Calculated properties

Formula; Symmetry; Case; experiment; Method; Remark; Result
Ag1 Cs1 Rb1 Sb1; Ama2, No. 40; +3% biaxial strain in the (001) plane; -; r2SCAN; -; "minimum optical phonon frequency ω_min at the Γ point (imaginary modes negative) 29.59 cm-1; mean high-frequency relative permittivity 5.945; long-wavelength refractive index n∞ averaged over polarisation directions 2.438"
Ag2ScF5; Immm; on the lattice of Ag2AlF5; -; r²SCAN+D3(BJ)-ATM; -; "minimum optical phonon frequency ω_min at the Γ point (imaginary modes negative) -176.6 cm-1; mean high-frequency relative permittivity 2.997; long-wavelength refractive index n∞ averaged over polarisation directions 1.731"
M-fergusonite lutetium niobate; -; -1% biaxial strain in the (001) plane; -; PBEsol0+SOC; -; minimum optical phonon frequency ω_min at the Γ point (imaginary modes negative) 119.8 cm-1
Ga1 Sc2; I4/mmm, No. 139; -; -; MACE-MPA-0 (machine-learned potential); -; minimum optical phonon frequency ω_min at the Γ point (imaginary modes negative) 140.5 cm-1
Co1 La6 O12; R-3, No. 148; -; -; r2SCAN; -; minimum optical phonon frequency ω_min at the Γ point (imaginary modes negative) -137.5 cm-1
Cu4 Pt5; I4/mmm, No. 139; -; -; PBEsol; -; minimum optical phonon frequency ω_min at the Γ point (imaginary modes negative) 83.67 cm-1
As3 S1 Sc4; Cmmm, No. 65; +1% biaxial strain in the (001) plane; -; PBEsol; -; minimum optical phonon frequency ω_min at the Γ point (imaginary modes negative) 111.3 cm-1
La2 Si1 Zn1; Fm-3m, No. 225; -; -; optB88-vdW; -; minimum optical phonon frequency ω_min at the Γ point (imaginary modes negative) 107.8 cm-1
Ti4 W1; I4/m, No. 87; -; -; r2SCAN; -; minimum optical phonon frequency ω_min at the Γ point (imaginary modes negative) 75.19 cm-1
Hf2 S1 Se5 Sn1; Cm, No. 8; +1% uniaxial strain along [010]; -; r²SCAN+D3(BJ); -; minimum optical phonon frequency ω_min at the Γ point (imaginary modes negative) 46.41 cm-1
As1 Be1 K2 P1 Rb2; R3m, No. 160; -; -; r2SCAN; -; "minimum optical phonon frequency ω_min at the Γ point (imaginary modes negative) 37.30 cm-1; mean high-frequency relative permittivity 4.116; long-wavelength refractive index n∞ averaged over polarisation directions 2.029"
Cu3 O4 Sr1; Cmmm, No. 65; -1% uniaxial strain along [010]; -; PBEsol; doubtful; minimum optical phonon frequency ω_min at the Γ point (imaginary modes negative) 123.7 cm-1
Al1 In1 Te2; I4/mcm, No. 140; -; -; r2SCAN; -; minimum optical phonon frequency ω_min at the Γ point (imaginary modes negative) 14.25 cm-1
lutetium arsenate (LuAsO4); P4/nbm, No. 125; -; -; PBEsol; -; "minimum optical phonon frequency ω_min at the Γ point (imaginary modes negative) 108.7 cm-1; mean high-frequency relative permittivity 4.267; long-wavelength refractive index n∞ averaged over polarisation directions 2.066; birefringence (ne − no) 0.039"
Cd1 P1 Pt5; P4/mmm, No. 123; -; -; PBEsol; -; minimum optical phonon frequency ω_min at the Γ point (imaginary modes negative) 62.04 cm-1
RbNaMg2Bi2; P4mm; -; -; PET-OMat-S (machine-learned potential); -; "minimum optical phonon frequency ω_min at the Γ point (imaginary modes negative) 46.63 cm-1; average lattice thermal conductivity at 300 K 1.087 W/m-K; lattice contribution to the thermal conductivity normal to the c axis at 300 K 1.474 W/m-K; c-axis lattice thermal conductivity at 300 K 0.311 W/m-K; κl,avg (300 K, no isotope scattering) 1.092 W/m-K"
B1 Cl2 K1 O3 Zn2; R32, No. 155; +1.5% biaxial strain in the (0001) plane, other dimensions held; -; HSE06; -; minimum optical phonon frequency ω_min at the Γ point (imaginary modes negative) 48.58 cm-1
O4 Sc2 Zn1; R3m, No. 160; -; -; PBEsol; -; minimum optical phonon frequency ω_min at the Γ point (imaginary modes negative) 91.51 cm-1
Al2Se3; R-3c; -; -; PBEsol; -; minimum optical phonon frequency ω_min at the Γ point (imaginary modes negative) 109.1 cm-1
cesium nitrate (CsNO3); R3m, No. 160; -; CsNO3 (hexagonal, P31): refractive index 1.55; PBEsol; -; "minimum optical phonon frequency ω_min at the Γ point (imaginary modes negative) 86.10 cm-1; mean high-frequency relative permittivity 2.257; long-wavelength refractive index n∞ averaged over polarisation directions 1.502; birefringence (ne − no) -0.185"
C1 Ge5 Sn2; Cmm2, No. 35; +0.8% biaxial strain in the (100) plane; -; PET-OMat-S (machine-learned potential); -; minimum optical phonon frequency ω_min at the Γ point (imaginary modes negative) 33.79 cm-1
NaAg4Cl5; I4/mmm; +0.75% uniaxial strain along [001]; -; r2SCAN; -; minimum optical phonon frequency ω_min at the Γ point (imaginary modes negative) 23.70 cm-1
As1 Au1 Ba1 Sr1; F-43m, No. 216; -; -; PBEsol; -; "minimum optical phonon frequency ω_min at the Γ point (imaginary modes negative) 59.61 cm-1; birefringence (ne − no) 0.000"
As1 Au1 Sr1; P-6m2, No. 187; -; -; PBEsol; -; minimum optical phonon frequency ω_min at the Γ point (imaginary modes negative) 54.43 cm-1